unfunctionalized TiN(100), ordered monolayer of the carboxylic acid C8H8O2 (R-COOH → RCOO* + ½ H2, R = benzyl), grafting density 3.2 molecules/nm², 2 per simulation cell
functional: BEEF-vdW on rev-vdW-DF2 geometries
remark: this kind of calculation missed its lab check; such changes were mostly too negative
change in work function on coating: 0.38 eV

bare cubic zinc-blende ZnS(110), etch step (*Br)(*SH)2ZnBr → the surface without it + ZnBr2(g) (ZnBr2 leaving; once the site has reacted with 2 HBr), 1.22 nm² supercell
functional: r2SCAN+rVV10
zero-point correction to the reaction energy (to the separated products): -0.03 eV

clean Si0.5Ge0.5(100)-p(2×2) with buckled dimers, O atom (bonded to O, and to Si of the surface) of intact adsorbed O3, adsorbed at an areal density of 0.82/nm²
functional: PBEsol ΔSCF on r2SCAN+rVV10 geometries
remark: not checked against measurements; one random arrangement of the alloy; at best metastable, as a reacted form is lower; less sure, as electrons probably drifted into a level that the hole pulls down
core-level O 1s binding-energy shift (relative to O bonded to O in gaseous O3): -5.71 eV

surface reaction of hexafluoroacetylacetonate* with O* forming CF3C(O)CC(CF3)O* + OH* on the Ir(100) surface, hfac: hexafluoroacetylacetonate
functional: harmonic transition-state theory on optB88-vdW//rev-vdW-DF2
remark: the same calculation in rev-vdW-DF2 missed its lab check on barriers; the barrier may be too low, as DFT didn't follow the whole path
log10 of the forward rate constant in s⁻¹ (200 °C, per site at unit coverages): 3.4
log10 of the forward rate constant in s⁻¹ (300 °C, per site at unit coverages): 5.1
log10 of the forward rate constant in s⁻¹ (400 °C, per site at unit coverages): 6.2
log10 of the backward rate constant in s⁻¹ (300 °C, per site at unit coverages): 3.6

amorphous Ga2O3, O atom (bonded to 3 Ga at 1.83 to 1.90 Å), defect-free quenched configuration #7
functional: DFT (r2SCAN)
remark: such values missed their lab check; a learned potential made the glass
quadrupole coupling C_Q of ¹⁷O: 4.39 MHz
field-gradient asymmetry η: 0.06

amorphous In-Ga-Zn oxide (In:Ga:Zn = 3:2:1), O atom (neighbours Ga at 1.88 Å (which has 5 O), Zn at 1.98 Å (4 O), In at 2.12 Å (6 O), Ga at 2.22 Å (5 O)), defect-free, quenched sample 4, 1 eV broadening, energy scale calibrated to ZnO's measured peak
functional: r2SCAN with a full core hole
remark: such values missed their lab check; a learned potential made the glass
onset of the O K-edge absorption (where the cross-section reaches 0.25 Mb): 532.49 eV
centroid of the O K-edge absorption (over 528 to 548 eV): 538.99 eV
peak energy of the O K-edge absorption (1st of 2 peaks): 534.4 eV
peak energy of the O K-edge absorption (2nd of 2 peaks): 538.7 eV

the aqueous cleavage of the W-O bond of WO2(OH)-OWO2OH (a cluster model of WO3) by HF2⁻, 3 further explicit waters, etchant at 1 mol/L, a path on which the metal first binds the new group
functional: ωB97M-V/SMD//B3LYP-D4
remark: this method missed its lab check; includes the metal's uptake of water; the metal may hold too few waters; forms with a further bridge, which can be much lower, were left out
Gibbs energy of the reactant complex relative to the separated reactants (25 °C): -50.2 kJ/mol
Gibbs energy of the first intermediate relative to the separated reactants (with the bond whole and a new group other than water on the metal, 25 °C): -79.7 kJ/mol
Gibbs energy of the second transition state relative to the separated reactants (W-F forms and H transfer, 25 °C): -55.2 kJ/mol
Gibbs energy of the second intermediate relative to the separated reactants (with the bond whole and a new group other than water on the metal, 25 °C): -107.5 kJ/mol
Gibbs energy of the third transition state relative to the separated reactants (W-O breaks, 25 °C): -54.9 kJ/mol

ligand-exchange intermediate for Co(CH2CHCH2)(CO)3(g) + AlI3(g) → CoI(CO)3(g) + Al(CH2CHCH2)I2(g), 2S+1 = 1, both reactant-side and product-side bonds present
functional: PW6B95-D3(BJ)//ωB97X-D3(BJ) (ωB97X-V for some structures)
remark: not checked against measurements
enthalpy at 298 K relative to the separated reactants: -49.9 kJ/mol

tetragonal SrTiO3 (space group I4/mcm), Ag on Ti's site, charge 0, spin 1/2, about C1 symmetry, nucleus: O with 1 Ag at 1.97 Å, 1 Ti at 2.03 Å and 3 Sr at 2.60 to 2.77 Å, 1.97 Å from the atom with the most spin
functional: hybrid DFT (HSE06)
remark: this charge is never the stable one; some of the distortion may be the host's own
net p spin on the atom (in its PAW sphere): 0.036 electrons

amorphous indium gallium zinc oxide with an atomic ratio of In:Ga:Zn = 2:1:1, O atom (neighbours Ga at 1.84 Å (which has 5 O), Zn at 1.87 Å (4 O), Zn at 1.89 Å (4 O)), melt-quench model no. 6, without defects, 1 eV smearing, energy calibration from the experimental ZnO peak position
functional: r2SCAN with half a core hole
remark: such values missed their lab check; a learned potential made the glass
onset of the O K-edge absorption (where the cross-section reaches 0.25 Mb): 533.05 eV
centroid of the O K-edge absorption (over 528 to 548 eV): 539.33 eV
peak energy of the O K-edge absorption (1st of 4 peaks): 535.1 eV
peak energy of the O K-edge absorption (2nd of 4 peaks): 537.3 eV
peak energy of the O K-edge absorption (3rd of 4 peaks): 542.0 eV
peak energy of the O K-edge absorption (4th of 4 peaks): 547.4 eV

freestanding (-111)-oriented monoclinic ZrO2 (P21/c) thin film with a thickness of 6 cation layers, with 2 H2O taken up on each face, doped with 1 Al for Zr and 1 interstitial H per 44 Å² cell, dopants in the middle layers
functional: LDA on r2SCAN+rVV10 geometries
remark: not checked against measurements
solution energy (taking up corundum and H2O and giving off monoclinic ZrO2): 0.923 eV per Al

monoclinic WO3 (space group P2_1/c), calcium-for-tungsten substitution
functional: r2SCAN with HSE06 band edges
remark: a further charge may be stable
highest stable charge: -2 e
lowest stable charge: -4 e

added In atom in a-Zn2SiO4, total charge +3, sample mean over the set of cells
functional: PBEsol on r2SCAN geometries
remark: not checked against measurements; a learned potential made the glass; a lower path may be missing
barrier to migrate 10 Å from its lowest site: 2.84 eV

amorphous indium gallium zinc oxide with an atomic ratio of In:Ga:Zn = 3:1:1, Zn atom (bonded to 5 O; to 4 O without the defect; 3.97 Å from the defect) at interstitial H (charge -1; as H on metal; nearest metals Zn at 1.6 Å, Ga at 1.8 Å, In at 3.1 Å, In at 3.3 Å and In at 3.3 Å)
functional: DFT (r2SCAN)
remark: such values missed their lab check; a learned potential made the glass; usually not the lowest form at this charge
quadrupole coupling C_Q of ⁶⁷Zn: 18.0 MHz
field-gradient asymmetry η: 0.19

amorphous indium gallium zinc oxide with an atomic ratio of In:Ga:Zn = 2:3:1, O atom (bonded to 2 In and 1 Ga at 1.83 to 2.10 Å), defect-free quenched configuration #4
functional: HSE06 on r2SCAN geometries
remark: such values missed their lab check; a learned potential made the glass
quadrupole coupling C_Q of ¹⁷O: 5.91 MHz

baddeleyite-type HfO2, complex of a carbon-for-oxygen substitution and a lutetium-for-hafnium substitution, charge +2, spin 1/2, on the O site with 3 Hf at a mean 2.08 Å, about C1 symmetry, nucleus: Hf with 6 O at 2.06 to 2.22 Å and 1 C at 2.30 Å, 2.3 Å from the atom with the most spin
functional: PBEsol on HSE06 geometries
net spin on the atom (in its Voronoi cell): 0.099 electrons